Computed values

Ag1 Cs2 F4 in Cmce by HSE06+D3 → spin magnetic moment of Ag 0.61 μ_B